First-principles data

trigonal ordered Si0.5Ge0.5 [P-3m1]; DFT (r2SCAN); bulk modulus 84 GPa